{"compound": "C₆H₄F₄Br₂N₂", "space_group": "P-1", "system": "fixed C₆H₄F₄I₂N₂ cell", "method": "r²SCAN+D3(BJ)", "remark": "doubtful", "electron effective mass [m0]": 6.51}
{"compound": "rhombohedral potassium niobate", "space_group": "R3m", "system": "(11-20)-plane biaxial strain: -4.5%, cell clamped out of plane", "method": "DFT (PBEsol)", "electron effective mass [m0]": 0.39}
{"compound": "ordered Sn₀.₁₂₅Ge₀.₁₂₅Si₀.₇₅", "space_group": "I-4", "system": "(100)-plane biaxial strain: +2.4%, cell clamped out of plane", "method": "DFT (r2SCAN)", "electron effective mass [m0]": 0.27}
{"compound": "anti-K2NiF4-type Ca₄Bi₂O", "system": "+1.5% equibiaxial strain in (100)", "method": "DFT (PBEsol)", "electron effective mass [m0]": 0.20}
{"compound": "In2 Mg1 Se2 Te2", "space_group": "C2", "method": "SCAN", "electron effective mass [m0]": 0.17}
{"compound": "Br1 Ca4 Cl1 H6", "space_group": "C2/m", "system": "+1.5% axial strain in the [010] direction", "method": "DFT (PBEsol)", "remark": "doubtful", "electron effective mass [m0]": 0.56}
{"compound": "Cu2SiS2Te", "space_group": "Imm2", "method": "DFT (r2SCAN)", "electron effective mass [m0]": 0.29}
{"compound": "ordered Cd₀.₄Hg₀.₂Zn₀.₄Te", "space_group": "I-4m2", "method": "TASK", "electron effective mass [m0]": 0.12}
{"compound": "SrCaY4O8", "space_group": "F-43m", "method": "DFT-LDA", "electron effective mass [m0]": 0.58}
{"compound": "SrCaMgH6", "space_group": "P3m1", "method": "WC", "electron effective mass [m0]": 0.44}
{"compound": "Ga7P3As4", "space_group": "R3m", "method": "DFT (PBEsol)", "electron effective mass [m0]": 0.07}
{"compound": "O1 S1 Zr1", "space_group": "Pnma", "method": "HSE06+D3(BJ)", "remark": "doubtful", "electron effective mass [m0]": 1.98}
{"compound": "ordered CsCaAs₀.₂₅P₀.₂₅Sb₀.₅", "space_group": "Aem2", "system": "under 3 GPa", "method": "DFT (r2SCAN)", "electron effective mass [m0]": 0.48}
{"compound": "ordered In₀.₂₅Al₀.₇₅As₀.₂₅Sb₀.₇₅", "space_group": "Amm2", "method": "r²SCAN+D3(BJ)", "electron effective mass [m0]": 0.10}
{"compound": "Zn4SSe3", "space_group": "Amm2", "system": "-0.5% uniaxial strain along [010]", "method": "AM05", "electron effective mass [m0]": 0.12}
{"compound": "Ge2Bi2Se5", "space_group": "Cm", "method": "MGGAC", "electron effective mass [m0]": 0.21}
{"compound": "Bi2 S4 Zn1", "space_group": "P-3m1", "method": "PBEsol+D3(BJ)", "electron effective mass [m0]": 0.76}
{"compound": "Hf1 Mg1 O4 Sn1", "space_group": "Imma", "method": "DFT (r2SCAN)", "electron effective mass [m0]": 0.60}
{"compound": "Bi1 Ir1 S1", "space_group": "P2₁3", "system": "-3.6% axial strain along [001] at fixed cross-section", "method": "TASK", "electron effective mass [m0]": 0.41}
{"compound": "Lu3 O14 Ta2 Y3", "space_group": "C2", "system": "applied [010]–[001] shear of +1.2%", "method": "r²SCAN+rVV10", "electron effective mass [m0]": 1.20}
{"compound": "ordered Sc₀.₄In₀.₂Ga₀.₄N", "space_group": "R3m", "method": "DFT (r2SCAN)", "electron effective mass [m0]": 0.37}
{"compound": "ordered LiSrAs₀.₇₅P₀.₂₅", "space_group": "Pm", "system": "under 3 GPa", "method": "DFT (r2SCAN)", "electron effective mass [m0]": 0.50}
{"compound": "Ag2 Mg1 O4 Si1", "space_group": "I-4", "system": "under 4 GPa", "method": "TASK", "electron effective mass [m0]": 0.43}
{"compound": "SrTa2O6", "space_group": "P-31m", "system": "+2.4% biaxial strain in the (10-10) plane, other dimensions held", "method": "MS0", "electron effective mass [m0]": 2.53}
{"compound": "Hg2 Pb2 Te5 Zn1", "space_group": "I-4m2", "method": "DFT (r2SCAN)", "electron effective mass [m0]": 0.36}
{"compound": "hafnium silicate", "space_group": "Cmmm", "system": "(010)-plane biaxial strain: +2.4%, cell clamped out of plane", "method": "DFT-LDA", "electron effective mass [m0]": 0.48}
{"compound": "monoclinic yttrium oxide", "space_group": "C2/m", "system": "under 20 GPa", "method": "DFT (r2SCAN)", "remark": "doubtful", "electron effective mass [m0]": 1.36}
{"compound": "rosiaite (lead metaantimonate)", "system": "-0.75% axial strain in the [1-100] direction", "method": "DFT-LDA", "electron effective mass [m0]": 0.42}
{"compound": "C1 Se1", "space_group": "Pnma", "method": "LMBJ", "remark": "doubtful", "electron effective mass [m0]": 1.69}
{"compound": "Ag1 B1 C4 P4", "space_group": "P-43m", "method": "DFT-LDA", "electron effective mass [m0]": 1.95}
{"compound": "Hf1 O6 Si2", "space_group": "C222", "system": "under 5 GPa", "method": "DFT (r2SCAN)", "electron effective mass [m0]": 0.56}
{"compound": "Mn1 O4 Zr1", "space_group": "P2₁/c", "system": "under 6 GPa", "method": "DFT (r2SCAN)", "remark": "doubtful", "electron effective mass [m0]": 0.68}